DFT results

Formula, Space group, Case, Functional, Result
TiMo₂Si₆, C222, -, PBE, density of states within about 0.2 eV of the Fermi level 0.386 states/eV per atom
GaAlO₃, R3c, "(11-20) face, 9.9 Å thick layer", PBE+D3, electron affinity 4.91 eV